Relaxed structures from a DFT study of Sn at the coincidence interface of Ru(0001) with N-terminated TiN(111)

They can include metastable forms and reference structures, such as a clean host or a free molecule. Learned potentials proposed many of the starting structures, and made any amorphous part.

A periodic cell (N52Ru95SnTi39), relaxed in r2SCAN with the first 42 atoms held:
187
Lattice="10.8172 0 0 -5.4086 9.368 0 0 0 21.232" pbc="T T T"
Ti 9.142 0.447 17.533
Ti 2.053 4.12 17.533
Ti -0.006 6.266 17.526
Ti 2.904 6.96 17.526
Ti -2.039 8.423 17.533
Ti 0.849 9.133 17.526
Ti 4.146 1.973 17.613
Ti 7.047 2.635 17.568
Ti -0.863 3.334 17.613
Ti 4.995 4.84 17.568
Ti -2.886 5.515 17.568
Ti 5.872 7.684 17.613
Ti 1.249 1.207 17.658
N 6.658 4.33 18.434
N 5.812 1.442 18.498
N 8.687 2.13 18.496
N 3.737 3.673 18.496
N -1.236 5.042 18.498
N 4.58 6.506 18.498
N -3.269 7.188 18.496
N 1.652 5.78 18.646
N -0.401 7.94 18.646
N 2.496 8.638 18.646
N 2.963 0.699 18.653
N 0.832 2.946 18.653
N 5.36 9.345 18.653
Ru 1.287 4.35 20.306
Ru -1.457 8.971 20.306
Ru 3.917 9.037 20.306
Ru 2.669 1.918 20.371
Ru 5.381 1.933 20.412
Ru 8.085 2.048 20.424
Ru -0.076 2.082 20.371
Ru 3.967 4.235 20.424
Ru 6.658 4.33 20.426
Ru -1.445 4.423 20.412
Ru 2.571 6.641 20.393
Ru 5.22 6.634 20.412
Ru -2.897 6.708 20.424
Ru -0.116 6.714 20.393
Ru -4.254 8.991 20.371
Ru 1.291 9.004 20.393
Ru -0.103 0.432 1.203
Ru 2.598 0.412 1.203
Ru 5.298 0.408 1.218
Ru 8.018 0.423 1.208
Ru 3.955 2.747 1.235
Ru -1.434 2.772 1.234
Ru 1.263 2.761 1.208
Ru -2.809 5.107 1.245
Ru -0.084 5.102 1.222
Ru 2.607 5.1 1.211
Ru 5.31 5.098 1.246
Ru -1.455 7.449 1.211
Ru 1.253 7.447 1.209
Ru -4.17 7.458 1.234
Ru 3.952 7.461 1.22
Ru 6.667 2.769 1.252
Ru -0.086 1.978 3.348
Ru 2.61 1.968 3.349
Ru 8.023 1.98 3.348
Ru 1.265 4.318 3.339
Ru -2.801 6.661 3.35
Ru -0.095 6.66 3.34
Ru 2.611 6.655 3.34
Ru 5.305 6.656 3.348
Ru -4.155 9.001 3.349
Ru -1.449 8.992 3.336
Ru 1.26 9 3.341
Ru 3.963 9.002 3.332
Ru 5.323 1.969 3.351
Ru -1.445 4.327 3.358
Ru 3.967 4.311 3.357
Ru 6.668 4.317 3.36
Ru -0.081 0.401 5.49
Ru 2.619 0.413 5.488
Ru 5.321 0.388 5.492
Ru 8.025 0.379 5.478
Ru 1.259 2.75 5.491
Ru 6.667 2.75 5.508
Ru -1.427 2.753 5.477
Ru 3.951 2.758 5.479
Ru -2.776 5.094 5.489
Ru -0.09 5.083 5.52
Ru 2.622 5.092 5.512
Ru 5.315 5.101 5.491
Ru -4.139 7.437 5.491
Ru -1.437 7.434 5.511
Ru 1.264 7.437 5.512
Ru 3.976 7.432 5.509
Ru 8.054 1.94 7.541
Ru 5.287 1.938 7.568
Ru -0.084 1.958 7.596
Ru 2.62 1.972 7.601
Ru 1.278 4.299 7.615
Ru 4.006 4.314 7.643
Ru 6.677 4.346 7.585
Ru -2.784 6.622 7.628
Ru -0.069 6.636 7.64
Ru 5.337 6.633 7.645
Ru 2.621 6.653 7.64
Ru -4.129 8.991 7.606
Ru -1.427 8.992 7.626
Ru 3.983 8.992 7.597
Ru -1.449 4.293 7.658
Ru 1.258 8.992 7.661
Ru 8.06 0.268 9.702
Ru -0.062 0.357 9.658
Ru 2.647 0.47 9.656
Ru -1.458 2.642 9.689
Ru 1.208 2.744 9.653
Sn 6.645 2.718 9.721
Ru 3.874 2.841 9.713
Ru -0.099 5.051 9.707
Ru 2.593 5.122 9.685
Ru -4.026 7.437 9.68
Ru -1.386 7.436 9.665
Ru 1.271 7.408 9.72
Ru 4.022 7.418 9.674
Ru 5.3 0.34 9.792
Ru -2.68 5.099 9.816
Ru 5.324 5.197 9.844
N 6.653 4.381 11.432
N 1.628 5.804 11.443
N -0.399 7.984 11.441
N -1.261 5.1 11.476
N 4.532 6.496 11.485
N 2.477 8.658 11.508
N 10.774 0.044 11.634
N 2.909 0.707 11.631
N 5.823 1.453 11.551
N 8.725 2.206 11.595
N 0.843 2.927 11.625
N 3.712 3.592 11.589
N -3.364 7.255 11.592
Ti -0.423 1.741 12.507
Ti 2.487 2.39 12.515
Ti 8.333 3.903 12.542
Ti 3.281 5.278 12.539
Ti 6.188 6.042 12.511
Ti -1.684 6.794 12.534
Ti 4.122 8.187 12.542
Ti -3.787 8.918 12.509
Ti 4.588 0.249 12.579
Ti 7.509 0.972 12.57
Ti 5.378 3.119 12.59
Ti 0.402 4.615 12.556
Ti 1.242 7.465 12.579
N 7.061 2.67 13.845
N 4.986 4.83 13.823
N -2.921 5.552 13.829
N -0.015 6.27 13.823
N 2.906 6.98 13.828
N 0.825 9.145 13.84
N 9.148 0.489 13.864
N 1.234 1.221 13.897
N 4.148 1.943 13.865
N -0.849 3.388 13.851
N 2.059 4.107 13.854
N 5.817 7.703 13.858
N -2.086 8.433 13.866
Ti 8.723 2.178 15.05
Ti 6.652 4.347 15.027
Ti -1.231 5.074 15.044
Ti 1.657 5.808 15.04
Ti 4.551 6.509 15.035
Ti -3.323 7.223 15.048
Ti -0.404 7.924 15.041
Ti 2.466 8.653 15.047
Ti 10.807 0.011 15.077
Ti 2.916 0.746 15.076
Ti 5.818 1.44 15.057
Ti 0.817 2.909 15.072
Ti 3.729 3.633 15.051
N 7.492 0.969 16.247
N 5.399 3.136 16.221
N 8.322 3.859 16.219
N 3.314 5.298 16.244
N 6.235 6.027 16.219
N -1.666 6.748 16.244
N 4.574 0.253 16.261
N -0.408 1.694 16.288
N 2.482 2.404 16.29
N 0.413 4.58 16.258
N 1.245 7.457 16.268
N 4.155 8.179 16.257
N -3.755 8.914 16.288

A periodic cell (N52Ru95SnTi39), relaxed in r2SCAN with the first 42 atoms held:
187
Lattice="10.8172 0 0 -5.4086 9.368 0 0 0 21.232" pbc="T T T"
Ti 9.142 0.447 17.533
Ti 2.053 4.12 17.533
Ti -0.006 6.266 17.526
Ti 2.904 6.96 17.526
Ti -2.039 8.423 17.533
Ti 0.849 9.133 17.526
Ti 4.146 1.973 17.613
Ti 7.047 2.635 17.568
Ti -0.863 3.334 17.613
Ti 4.995 4.84 17.568
Ti -2.886 5.515 17.568
Ti 5.872 7.684 17.613
Ti 1.249 1.207 17.658
N 6.658 4.33 18.434
N 5.812 1.442 18.498
N 8.687 2.13 18.496
N 3.737 3.673 18.496
N -1.236 5.042 18.498
N 4.58 6.506 18.498
N -3.269 7.188 18.496
N 1.652 5.78 18.646
N -0.401 7.94 18.646
N 2.496 8.638 18.646
N 2.963 0.699 18.653
N 0.832 2.946 18.653
N 5.36 9.345 18.653
Ru 1.287 4.35 20.306
Ru -1.457 8.971 20.306
Ru 3.917 9.037 20.306
Ru 2.669 1.918 20.371
Ru 5.381 1.933 20.412
Ru 8.085 2.048 20.424
Ru -0.076 2.082 20.371
Ru 3.967 4.235 20.424
Ru 6.658 4.33 20.426
Ru -1.445 4.423 20.412
Ru 2.571 6.641 20.393
Ru 5.22 6.634 20.412
Ru -2.897 6.708 20.424
Ru -0.116 6.714 20.393
Ru -4.254 8.991 20.371
Ru 1.291 9.004 20.393
Ru -0.107 0.436 1.205
Ru 2.597 0.417 1.202
Ru 5.294 0.413 1.216
Ru 8.015 0.428 1.206
Ru -1.438 2.775 1.246
Ru 1.261 2.767 1.204
Ru 3.952 2.752 1.236
Ru 6.663 2.774 1.245
Ru -2.814 5.112 1.246
Ru -0.085 5.107 1.217
Ru 2.602 5.105 1.21
Ru 5.31 5.104 1.249
Ru -4.174 7.462 1.237
Ru -1.46 7.456 1.205
Ru 1.251 7.451 1.206
Ru 3.95 7.469 1.221
Ru 2.61 1.978 3.347
Ru 5.314 1.979 3.348
Ru 8.013 1.989 3.349
Ru 1.259 4.33 3.344
Ru -2.811 6.67 3.346
Ru -0.103 6.673 3.332
Ru 2.605 6.666 3.337
Ru -4.16 9.009 3.346
Ru -1.454 9.005 3.333
Ru 1.251 9.011 3.331
Ru 3.951 9.018 3.343
Ru -0.094 1.99 3.352
Ru -1.451 4.338 3.354
Ru 3.961 4.324 3.352
Ru 6.661 4.329 3.365
Ru 5.298 6.664 3.354
Ru -0.095 0.399 5.471
Ru 2.608 0.428 5.489
Ru 5.303 0.428 5.509
Ru 8.011 0.408 5.483
Ru -1.456 2.761 5.497
Ru 1.263 2.776 5.474
Ru 3.951 2.771 5.489
Ru 6.641 2.779 5.483
Ru -2.813 5.108 5.488
Ru -0.085 5.114 5.495
Ru 2.602 5.109 5.514
Ru 5.32 5.112 5.509
Ru -1.451 7.45 5.503
Ru 1.251 7.449 5.499
Ru -4.151 7.451 5.489
Ru 3.961 7.458 5.517
Ru -0.07 1.963 7.534
Ru 2.604 1.988 7.593
Ru 5.309 2 7.643
Ru 7.957 1.976 7.563
Ru 1.253 4.319 7.623
Ru 3.983 4.342 7.63
Ru -1.457 4.351 7.577
Ru -2.802 6.636 7.628
Ru -0.094 6.664 7.627
Ru 2.608 6.678 7.633
Ru 5.319 6.662 7.644
Ru -4.14 9.005 7.585
Ru -1.458 9.008 7.612
Ru 1.24 9.003 7.621
Ru 3.958 9.029 7.621
Ru 6.673 4.32 7.675
Ru -0.034 0.324 9.662
Ru 7.965 0.288 9.692
Ru 2.626 0.48 9.655
Ru 5.305 0.465 9.691
Sn -1.474 2.667 9.728
Ru 1.236 2.768 9.677
Ru 3.882 2.854 9.674
Ru -0.081 5.134 9.725
Ru 2.567 5.143 9.68
Ru 1.24 7.435 9.678
Ru 3.996 7.449 9.691
Ru -4.037 7.464 9.678
Ru -1.396 7.464 9.68
Ru 6.517 2.749 9.833
Ru -2.741 5.09 9.825
Ru 5.32 5.197 9.802
N 6.652 4.341 11.308
N 5.858 1.43 11.484
N -1.261 5.049 11.481
N 1.633 5.784 11.455
N 4.541 6.484 11.472
N -0.396 7.937 11.467
N 2.497 8.653 11.496
N 2.915 0.696 11.626
N 3.727 3.576 11.58
N -3.358 7.247 11.583
N 10.784 0.043 11.651
N 8.8 2.203 11.724
N 0.837 2.891 11.654
Ti 4.594 0.229 12.543
Ti 2.505 2.383 12.509
Ti 5.416 3.095 12.51
Ti 3.294 5.265 12.532
Ti 6.192 6.022 12.499
Ti -1.679 6.769 12.522
Ti 4.135 8.169 12.545
Ti -3.777 8.895 12.511
Ti 7.522 0.954 12.55
Ti -0.376 1.696 12.634
Ti 8.346 3.896 12.612
Ti 0.414 4.592 12.552
Ti 1.24 7.45 12.568
N 4.165 1.938 13.848
N 7.057 2.662 13.833
N 4.996 4.815 13.808
N -2.921 5.541 13.825
N -0.008 6.256 13.827
N 2.912 6.968 13.824
N 0.834 9.143 13.828
N 9.153 0.471 13.882
N 1.258 1.205 13.918
N -0.835 3.39 13.891
N 2.071 4.096 13.858
N 5.824 7.684 13.851
N -2.071 8.422 13.853
Ti 5.822 1.436 15.04
Ti 3.744 3.624 15.038
Ti 6.645 4.34 15.023
Ti 1.669 5.801 15.04
Ti 4.559 6.503 15.036
Ti -3.317 7.2 15.034
Ti -0.396 7.923 15.04
Ti 2.474 8.643 15.042
Ti 2.915 0.735 15.075
Ti 8.719 2.167 15.068
Ti 0.825 2.907 15.093
Ti -1.225 5.07 15.053
Ti 5.41 9.358 15.096
N 7.492 0.962 16.247
N 5.401 3.129 16.216
N 8.321 3.852 16.222
N 3.32 5.291 16.24
N 6.238 6.021 16.218
N -1.662 6.747 16.245
N 4.58 0.246 16.255
N -0.402 1.686 16.296
N 2.492 2.4 16.289
N 0.418 4.58 16.264
N 1.248 7.453 16.265
N 4.158 8.168 16.261
N -3.746 8.908 16.291

A periodic cell (N52Ru95SnTi39), relaxed in r2SCAN with the first 42 atoms held:
187
Lattice="10.8172 0 0 -5.4086 9.368 0 0 0 21.232" pbc="T T T"
Ti 9.142 0.447 17.533
Ti 2.053 4.12 17.533
Ti -0.006 6.266 17.526
Ti 2.904 6.96 17.526
Ti -2.039 8.423 17.533
Ti 0.849 9.133 17.526
Ti 4.146 1.973 17.613
Ti 7.047 2.635 17.568
Ti -0.863 3.334 17.613
Ti 4.995 4.84 17.568
Ti -2.886 5.515 17.568
Ti 5.872 7.684 17.613
Ti 1.249 1.207 17.658
N 6.658 4.33 18.434
N 5.812 1.442 18.498
N 8.687 2.13 18.496
N 3.737 3.673 18.496
N -1.236 5.042 18.498
N 4.58 6.506 18.498
N -3.269 7.188 18.496
N 1.652 5.78 18.646
N -0.401 7.94 18.646
N 2.496 8.638 18.646
N 2.963 0.699 18.653
N 0.832 2.946 18.653
N 5.36 9.345 18.653
Ru 1.287 4.35 20.306
Ru -1.457 8.971 20.306
Ru 3.917 9.037 20.306
Ru 2.669 1.918 20.371
Ru 5.381 1.933 20.412
Ru 8.085 2.048 20.424
Ru -0.076 2.082 20.371
Ru 3.967 4.235 20.424
Ru 6.658 4.33 20.426
Ru -1.445 4.423 20.412
Ru 2.571 6.641 20.393
Ru 5.22 6.634 20.412
Ru -2.897 6.708 20.424
Ru -0.116 6.714 20.393
Ru -4.254 8.991 20.371
Ru 1.291 9.004 20.393
Ru -0.109 0.435 1.203
Ru 2.594 0.416 1.207
Ru 5.293 0.411 1.217
Ru 8.013 0.426 1.218
Ru 3.95 2.747 1.237
Ru -1.439 2.772 1.235
Ru 1.258 2.763 1.208
Ru 6.661 2.77 1.244
Ru -2.815 5.109 1.242
Ru -0.086 5.103 1.219
Ru 2.6 5.103 1.211
Ru 5.306 5.1 1.245
Ru 1.247 7.447 1.205
Ru -4.174 7.46 1.233
Ru -1.46 7.451 1.205
Ru 3.947 7.462 1.217
Ru 8.012 1.983 3.349
Ru -1.453 4.333 3.349
Ru 1.255 4.32 3.342
Ru 3.955 4.314 3.349
Ru -2.812 6.66 3.343
Ru -0.107 6.66 3.335
Ru 2.6 6.658 3.346
Ru 5.3 6.654 3.345
Ru -4.164 9.003 3.345
Ru -1.46 8.997 3.333
Ru 1.249 9.006 3.335
Ru 3.95 9.01 3.337
Ru -0.099 1.982 3.358
Ru 2.603 1.973 3.355
Ru 5.312 1.971 3.357
Ru 6.657 4.323 3.354
Ru -0.092 0.415 5.476
Ru 2.601 0.419 5.489
Ru 5.291 0.418 5.5
Ru 8.004 0.407 5.507
Ru -1.448 2.755 5.478
Ru 1.237 2.751 5.501
Ru 3.947 2.756 5.495
Ru 6.635 2.764 5.482
Ru -2.807 5.089 5.494
Ru -0.105 5.094 5.516
Ru 2.598 5.107 5.511
Ru 5.311 5.098 5.492
Ru -4.152 7.436 5.488
Ru -1.45 7.435 5.501
Ru 1.248 7.422 5.489
Ru 3.954 7.419 5.481
Ru 3.982 8.971 7.544
Ru -0.119 1.955 7.612
Ru 2.594 1.976 7.605
Ru 5.302 1.974 7.644
Ru 7.985 2.005 7.556
Ru -1.465 4.302 7.635
Ru 1.255 4.304 7.614
Ru 3.967 4.322 7.621
Ru -2.8 6.627 7.623
Ru 5.32 6.646 7.617
Ru -4.144 8.992 7.585
Ru -1.464 8.994 7.604
Ru 1.213 8.971 7.579
Ru 6.661 4.308 7.655
Ru -0.084 6.652 7.651
Ru 2.597 6.677 7.659
Ru 2.625 0.464 9.648
Ru -0.022 0.349 9.658
Sn 8.023 0.363 9.73
Ru 5.253 0.457 9.727
Ru -1.488 2.678 9.709
Ru 1.18 2.746 9.66
Ru 3.881 2.84 9.687
Ru -0.148 5.056 9.69
Ru 2.565 5.124 9.682
Ru 5.346 5.15 9.712
Ru 4.059 7.349 9.701
Ru -4.052 7.437 9.679
Ru -1.417 7.461 9.669
Ru 6.54 2.775 9.788
Ru -2.752 5.026 9.771
Ru 1.207 7.354 9.82
N 6.672 4.34 11.354
N -0.372 7.953 11.449
N 5.888 1.427 11.506
N -1.23 5.108 11.48
N 1.658 5.827 11.463
N 4.529 6.494 11.515
N 10.775 0.033 11.637
N 2.928 0.697 11.624
N 8.754 2.178 11.634
N 0.864 2.923 11.63
N 3.728 3.6 11.573
N -3.342 7.254 11.576
N 2.494 8.67 11.605
Ti -0.394 1.729 12.515
Ti 2.517 2.383 12.508
Ti 5.426 3.103 12.466
Ti 8.369 3.901 12.497
Ti 0.432 4.613 12.547
Ti 3.303 5.278 12.549
Ti 6.207 6.023 12.467
Ti -1.667 6.788 12.537
Ti -3.773 8.912 12.51
Ti 4.612 0.245 12.557
Ti 1.251 7.468 12.618
Ti 4.152 8.174 12.582
Ti 7.52 0.991 12.693
N 4.17 1.946 13.845
N 7.066 2.675 13.837
N 5.003 4.821 13.813
N -2.909 5.537 13.81
N -0.005 6.261 13.838
N 9.173 0.494 13.895
N 1.254 1.218 13.896
N -0.834 3.389 13.855
N 2.074 4.104 13.855
N 2.918 6.974 13.851
N 5.832 7.69 13.854
N -2.073 8.431 13.855
N 0.825 9.146 13.859
Ti 3.744 3.621 15.037
Ti 6.66 4.33 14.996
Ti -1.224 5.074 15.042
Ti 4.569 6.51 15.048
Ti -3.323 7.214 15.039
Ti -0.396 7.931 15.047
Ti -0.004 0.016 15.081
Ti 2.917 0.731 15.075
Ti 5.811 1.44 15.063
Ti 8.744 2.183 15.069
Ti 0.835 2.908 15.071
Ti 1.669 5.8 15.052
Ti 2.475 8.65 15.069
N 5.404 3.137 16.217
N 8.328 3.861 16.219
N 3.326 5.29 16.24
N 6.242 6.025 16.214
N -1.664 6.743 16.242
N 4.575 0.252 16.264
N 7.496 0.973 16.252
N -0.398 1.695 16.294
N 2.492 2.403 16.285
N 0.419 4.578 16.259
N 1.248 7.455 16.274
N 4.164 8.174 16.264
N -3.745 8.91 16.288

A periodic cell (N52Ru95SnTi39), relaxed in r2SCAN with the first 42 atoms held:
187
Lattice="10.8172 0 0 -5.4086 9.368 0 0 0 21.232" pbc="T T T"
Ti 9.142 0.447 17.533
Ti 2.053 4.12 17.533
Ti -0.006 6.266 17.526
Ti 2.904 6.96 17.526
Ti -2.039 8.423 17.533
Ti 0.849 9.133 17.526
Ti 4.146 1.973 17.613
Ti 7.047 2.635 17.568
Ti -0.863 3.334 17.613
Ti 4.995 4.84 17.568
Ti -2.886 5.515 17.568
Ti 5.872 7.684 17.613
Ti 1.249 1.207 17.658
N 6.658 4.33 18.434
N 5.812 1.442 18.498
N 8.687 2.13 18.496
N 3.737 3.673 18.496
N -1.236 5.042 18.498
N 4.58 6.506 18.498
N -3.269 7.188 18.496
N 1.652 5.78 18.646
N -0.401 7.94 18.646
N 2.496 8.638 18.646
N 2.963 0.699 18.653
N 0.832 2.946 18.653
N 5.36 9.345 18.653
Ru 1.287 4.35 20.306
Ru -1.457 8.971 20.306
Ru 3.917 9.037 20.306
Ru 2.669 1.918 20.371
Ru 5.381 1.933 20.412
Ru 8.085 2.048 20.424
Ru -0.076 2.082 20.371
Ru 3.967 4.235 20.424
Ru 6.658 4.33 20.426
Ru -1.445 4.423 20.412
Ru 2.571 6.641 20.393
Ru 5.22 6.634 20.412
Ru -2.897 6.708 20.424
Ru -0.116 6.714 20.393
Ru -4.254 8.991 20.371
Ru 1.291 9.004 20.393
Ru -0.108 0.436 1.208
Ru 2.595 0.419 1.208
Ru 5.292 0.414 1.216
Ru 8.015 0.431 1.205
Ru -1.439 2.776 1.237
Ru 1.258 2.768 1.208
Ru 3.949 2.751 1.236
Ru 6.662 2.775 1.244
Ru -2.815 5.112 1.244
Ru -0.086 5.107 1.216
Ru 2.601 5.104 1.205
Ru 5.307 5.104 1.244
Ru -4.175 7.465 1.237
Ru -1.462 7.457 1.205
Ru 1.248 7.453 1.215
Ru 3.947 7.471 1.216
Ru 5.313 1.985 3.349
Ru 8.012 1.994 3.344
Ru -1.458 4.338 3.349
Ru 1.256 4.33 3.345
Ru 3.958 4.322 3.344
Ru -2.817 6.67 3.344
Ru -0.108 6.671 3.337
Ru 2.602 6.668 3.337
Ru 5.299 6.665 3.349
Ru -1.46 9.006 3.345
Ru 1.251 9.016 3.337
Ru 3.948 9.02 3.344
Ru -0.1 1.992 3.353
Ru 2.602 1.98 3.354
Ru 6.657 4.33 3.355
Ru -4.167 9.014 3.353
Ru -0.105 0.423 5.498
Ru 2.603 0.429 5.499
Ru 5.286 0.438 5.494
Ru 8.015 0.431 5.488
Ru -1.458 2.762 5.492
Ru 1.243 2.771 5.499
Ru 3.945 2.772 5.492
Ru 6.65 2.775 5.498
Ru -2.812 5.104 5.499
Ru -0.106 5.092 5.495
Ru 2.599 5.103 5.487
Ru 5.311 5.113 5.499
Ru -4.156 7.457 5.492
Ru -1.465 7.458 5.487
Ru 1.247 7.453 5.506
Ru 3.969 7.463 5.494
Ru -0.106 1.981 7.607
Ru 2.595 1.991 7.608
Ru 5.302 2.007 7.631
Ru 7.987 1.996 7.625
Ru -1.474 4.318 7.63
Ru 1.26 4.331 7.609
Ru 3.97 4.342 7.625
Ru -2.807 6.649 7.625
Ru -0.117 6.66 7.568
Ru 2.616 6.668 7.567
Ru 5.322 6.662 7.629
Ru -4.157 9.016 7.607
Ru -1.462 9.001 7.61
Ru 1.241 9.03 7.568
Ru 3.944 9.024 7.61
Ru 6.655 4.329 7.673
Ru -0.089 0.372 9.661
Ru 8.014 0.404 9.706
Ru 2.636 0.468 9.66
Ru 5.262 0.524 9.684
Ru -1.499 2.672 9.68
Ru 1.192 2.781 9.66
Ru 3.891 2.85 9.68
Ru -0.172 5.026 9.682
Ru 2.579 5.115 9.705
Ru 4.056 7.436 9.681
Ru -4.06 7.463 9.679
Ru -1.445 7.469 9.706
Ru 6.587 2.727 9.779
Ru -2.741 5.069 9.776
Ru 5.302 5.191 9.778
Sn 1.246 7.451 9.813
N 6.659 4.33 11.301
N 5.854 1.417 11.484
N -1.231 5.092 11.486
N 4.537 6.486 11.485
N 10.786 0.023 11.633
N 2.918 0.691 11.632
N 8.77 2.162 11.573
N 0.863 2.911 11.633
N 3.724 3.588 11.573
N 1.668 5.802 11.56
N -3.333 7.244 11.571
N -0.389 7.919 11.557
N 2.47 8.642 11.558
Ti -0.394 1.719 12.515
Ti 2.515 2.377 12.512
Ti 5.421 3.093 12.482
Ti 8.351 3.879 12.483
Ti 6.207 6.022 12.481
Ti -3.779 8.896 12.514
Ti 4.597 0.224 12.552
Ti 7.527 0.969 12.556
Ti 0.43 4.599 12.551
Ti 3.313 5.261 12.556
Ti -1.679 6.765 12.557
Ti 4.133 8.171 12.55
Ti 1.25 7.455 12.712
N 4.17 1.939 13.847
N 7.068 2.663 13.81
N -0.843 3.372 13.848
N 5.008 4.811 13.81
N -2.918 5.52 13.81
N 5.83 7.682 13.847
N 9.158 0.482 13.866
N 1.25 1.208 13.899
N 2.075 4.09 13.866
N -0.011 6.241 13.86
N 2.931 6.968 13.861
N -2.076 8.42 13.867
N 0.829 9.152 13.861
Ti 5.821 1.429 15.042
Ti 8.732 2.17 15.045
Ti 3.75 3.615 15.044
Ti 6.658 4.331 15.003
Ti -1.228 5.057 15.042
Ti 4.564 6.507 15.041
Ti -3.325 7.207 15.044
Ti 0 0.003 15.076
Ti 2.917 0.729 15.076
Ti 0.83 2.893 15.076
Ti 1.672 5.789 15.068
Ti -0.404 7.919 15.069
Ti 2.48 8.652 15.068
N 7.495 0.969 16.247
N 5.406 3.131 16.215
N 8.323 3.846 16.215
N 3.328 5.286 16.247
N 6.245 6.015 16.215
N -1.666 6.737 16.247
N 4.577 0.252 16.262
N -0.403 1.688 16.286
N 2.49 2.398 16.286
N 0.414 4.568 16.262
N 1.249 7.453 16.278
N 4.166 8.173 16.263
N -3.749 8.906 16.287
